{"compound": "orthorhombic Cd2HgS2Te", "space_group": "No. 44", "system": "under biaxial strain of +1.5% in the (010) plane", "method": "r²SCAN", "energy relative to the unstrained cell [meV/atom]": 3.225, "mean in-plane stress, positive in tension [GPa]": 1.208}
{"compound": "cadmium telluride", "system": "under biaxial strain of +2% in the (111) plane", "method": "Stillinger-Weber (force field)", "energy relative to the unstrained cell [meV/atom]": 6.681, "mean in-plane stress, positive in tension [GPa]": 1.543}
{"compound": "InAlTe3", "space_group": "P21/m", "system": "+3.6% shear strain between [010] and [001]", "method": "rVV10", "energy relative to the unstrained cell [meV/atom]": 0.809, "shear stress [GPa]": 0.203}
{"compound": "Cs2PtCl2Br2", "space_group": "Pmm2", "system": "-1% biaxial strain in the (001) plane", "method": "vdW-DF3-opt2", "energy relative to the unstrained cell [meV/atom]": 0.765, "mean in-plane stress, positive in tension [GPa]": -0.276}
{"compound": "Cd3Hg2Se5", "space_group": "I-4m2", "system": "+2% uniaxial strain along [100], other dimensions held", "method": "Stillinger-Weber (force field)", "energy relative to the unstrained cell [meV/atom]": 3.058, "uniaxial stress, positive in tension [GPa]": 1.737}
{"compound": "rhombohedral Hg6ZnS2Se5", "space_group": "No. 160", "system": "+3.38% shear, axes [0001] and [1-100]", "method": "Stillinger-Weber (force field)", "energy relative to the unstrained cell [meV/atom]": 1.713, "shear stress [GPa]": 0.613}
{"compound": "cubic HfFe4Pd", "space_group": "No. 216", "system": "+2.25% shear, axes [110] and [001]", "method": "MACE-MPA-0 (machine-learned potential)", "energy relative to the unstrained cell [meV/atom]": 2.100, "shear stress [GPa]": 2.172}
{"compound": "rhombohedral barium titanate", "system": "-2.4% [1-100] uniaxial strain, lateral dimensions fixed", "method": "PET-OMat-S+D3(BJ) (machine-learned potential)", "energy relative to the unstrained cell [meV/atom]": 6.373, "uniaxial stress, positive in tension [GPa]": -6.662}
{"compound": "hexagonal GaAl2N3", "space_group": "No. 186", "system": "under biaxial strain of +1% in the (0001) plane", "method": "SCAN+rVV10", "energy relative to the unstrained cell [meV/atom]": 3.041, "mean in-plane stress, positive in tension [GPa]": 4.609}
{"compound": "orthorhombic ZnBiI", "space_group": "No. 63", "system": "+1.6% [001] uniaxial strain, lateral dimensions fixed", "method": "r2SCAN+D3(BJ)", "energy relative to the unstrained cell [meV/atom]": 1.429, "uniaxial stress, positive in tension [GPa]": 0.786}
{"compound": "Pb5S2Se3", "space_group": "I4/mmm", "system": "+3% biaxial strain in the (001) plane, other dimensions held", "method": "mBEEF", "energy relative to the unstrained cell [meV/atom]": 18.30, "mean in-plane stress, positive in tension [GPa]": 3.292}
{"compound": "tetragonal Zr3GeO8", "space_group": "No. 121", "system": "+1.5% shear, axes [001] and [110]", "method": "rigid-ion Morse (force field)", "energy relative to the unstrained cell [meV/atom]": -0.904, "shear stress [GPa]": -1.403}
{"compound": "MgZnO2", "space_group": "P4/nmm", "system": "-1% biaxial strain in the (001) plane", "method": "r²SCAN", "energy relative to the unstrained cell [meV/atom]": 1.846, "mean in-plane stress, positive in tension [GPa]": -3.092}
{"compound": "Sr2Mg3O5", "space_group": "Immm", "system": "+1.6% uniaxial strain along [001], other dimensions held", "method": "SevenNet-l3i5+D3(BJ) (machine-learned potential)", "energy relative to the unstrained cell [meV/atom]": 2.241, "uniaxial stress, positive in tension [GPa]": 3.376}
{"compound": "rhombohedral ordered Mg0.25Hg0.75S0.5Te0.5", "space_group": "No. 160", "system": "(0001)-plane biaxial strain: +2%, cell clamped out of plane", "method": "MACE-MPA-0 (machine-learned potential)", "energy relative to the unstrained cell [meV/atom]": 7.304, "mean in-plane stress, positive in tension [GPa]": 1.779}
{"compound": "cubic copper nitride", "system": "under biaxial strain of +0.8% in the (110) plane", "method": "GGA-PBEsol", "energy relative to the unstrained cell [meV/atom]": 0.855, "mean in-plane stress, positive in tension [GPa]": 1.374}
{"compound": "trigonal NiCu3Ag2", "space_group": "No. 164", "system": "uniaxial strain ∥ [0001]: -1%", "method": "EAM (force field)", "energy relative to the unstrained cell [meV/atom]": 0.624, "uniaxial stress, positive in tension [GPa]": -1.438}
{"compound": "tetragonal titanium orthosilicate", "space_group": "No. 82", "system": "under biaxial strain of +3% in the (001) plane", "method": "r²SCAN", "energy relative to the unstrained cell [meV/atom]": 9.957, "mean in-plane stress, positive in tension [GPa]": 2.655}
{"compound": "chalcopyrite magnesium silicon phosphide", "system": "uniaxial strain ∥ [001]: -1.5%", "method": "r²SCAN", "energy relative to the unstrained cell [meV/atom]": 0.606, "uniaxial stress, positive in tension [GPa]": -0.593}
{"compound": "delafossite ScCuO2", "space_group": "No. 166", "system": "under biaxial strain of +1.5% in the (11-20) plane", "method": "PBEsol+U", "energy relative to the unstrained cell [meV/atom]": 5.242, "mean in-plane stress, positive in tension [GPa]": 4.803}
{"compound": "monoclinic ordered In0.5Ga0.5S0.25Se0.75", "space_group": "No. 6", "system": "under biaxial strain of -3% in the (001) plane", "method": "rVV10", "energy relative to the unstrained cell [meV/atom]": 13.75, "mean in-plane stress, positive in tension [GPa]": -2.832}
{"compound": "orthorhombic Ca3SiO", "space_group": "No. 74", "system": "uniaxial strain ∥ [010]: -3.6%", "method": "BEEF-vdW", "energy relative to the unstrained cell [meV/atom]": 10.25, "uniaxial stress, positive in tension [GPa]": -4.297}
{"compound": "cubic MoNiAl2", "space_group": "No. 225", "system": "under biaxial strain of +2% in the (001) plane", "method": "HSE03", "remark": "doubtful", "energy relative to the unstrained cell [meV/atom]": 8.477}
{"compound": "zinc blende beryllium oxide", "system": "under biaxial strain of -1% in the (110) plane", "method": "GGA-PBEsol", "energy relative to the unstrained cell [meV/atom]": 2.610, "mean in-plane stress, positive in tension [GPa]": -5.379}
{"compound": "monoclinic ordered Ga0.25Al0.75As0.5P0.25Sb0.25", "space_group": "No. 6", "system": "under biaxial strain of -1% in the (001) plane", "method": "GGA-PBEsol", "energy relative to the unstrained cell [meV/atom]": 2.231, "mean in-plane stress, positive in tension [GPa]": -1.532}
{"compound": "orthorhombic La3YBi4", "space_group": "No. 65", "system": "+6.75% shear, axes [100] and [001]", "method": "PET-OMat-S (machine-learned potential)", "energy relative to the unstrained cell [meV/atom]": 24.90, "shear stress [GPa]": 3.361}
{"compound": "tetragonal Ta3In", "space_group": "No. 123", "system": "under biaxial strain of +2.4% in the (100) plane", "method": "PET-MAD-S 1.6 (machine-learned potential)", "energy relative to the unstrained cell [meV/atom]": 11.37, "mean in-plane stress, positive in tension [GPa]": 3.853}
{"compound": "3R-LaCuO2", "system": "under biaxial strain of -2.4% in the (0001) plane", "method": "r2SCAN+D3(BJ)-ATM+SOC", "energy relative to the unstrained cell [meV/atom]": 11.54, "mean in-plane stress, positive in tension [GPa]": -4.378}
{"compound": "orthorhombic ordered Hf0.5Ti0.5SiO4", "space_group": "No. 21", "system": "uniaxial strain ∥ [010]: -1.5%", "method": "GGA-PBEsol", "energy relative to the unstrained cell [meV/atom]": 1.630, "uniaxial stress, positive in tension [GPa]": -3.251}
{"compound": "MgZnTe2", "space_group": "P-4m2", "system": "+1% biaxial strain in the (100) plane", "method": "GGA-PBEsol", "energy relative to the unstrained cell [meV/atom]": 1.191, "mean in-plane stress, positive in tension [GPa]": 0.762}
{"compound": "half-Heusler titanium cobalt antimonide", "system": "uniaxial strain ∥ [110]: -2%", "method": "rSCAN", "energy relative to the unstrained cell [meV/atom]": 4.496, "uniaxial stress, positive in tension [GPa]": -4.203}
{"compound": "MgZr3", "space_group": "I4/mmm", "system": "+0.75% biaxial strain in the (001) plane", "method": "PET-MAD-S 1.6 (machine-learned potential)", "energy relative to the unstrained cell [meV/atom]": 0.290, "mean in-plane stress, positive in tension [GPa]": 0.250}